Computed values

Formula, Symmetry, System, Functional, Result
Mg2 Ni9 Sc1, R-3m, -, PET-OMat-S (machine-learned potential), second-order elastic constant C44 59.34 GPa; Hill-averaged Poisson ratio 0.298; longitudinal wave velocity of the polycrystalline aggregate 5.890 km/s; S-wave velocity of the polycrystalline material 3.157 km/s; Debye temperature from elastic constants 447.9 K
BiOF (bismuth oxide fluoride), R-3m, with the lattice vectors of HoOF, DFT (PBEsol), second-order elastic constant C33 301.4 GPa; second-order elastic constant C44 37.86 GPa; Hill-averaged Poisson ratio 0.421; longitudinal wave velocity of the polycrystalline aggregate 5.255 km/s; S-wave velocity of the polycrystalline material 1.943 km/s; Debye temperature from elastic constants 280.0 K